{"formula": "tetragonal ordered Ba0.5Sr0.5TiO3", "sg": "P4/mmm, No. 123", "case": "p-type carriers", "xc": "HSE06+SOC", "Seebeck coefficient at 300 K and a carrier concentration of 1e+18 cm⁻³ [μV/K]": 721, "Seebeck coefficient at 300 K and a carrier concentration of 1e+19 cm⁻³ [μV/K]": 523, "Seebeck coefficient at 300 K and a carrier concentration of 1e+20 cm⁻³ [μV/K]": 328, "Seebeck coefficient at 300 K and a carrier concentration of 1e+21 cm⁻³ [μV/K]": 149}